- O vacancy decorated with 2 H atoms near the amorphous Hf0.5Zr0.5O2/amorphous SiO2 interface, 1.2 Å into the a-Hf0.5Zr0.5O2 from interface 1: r²SCAN (remark: one site in one model; one charge is only metastable; the passivant doesn't stay bonded at the defect; its depth differs with its charge; the same calculation in HSE06 missed its lab check) (+3/+2) charge transition level above the a-Hf0.5Zr0.5O2 VBM -0.02 eV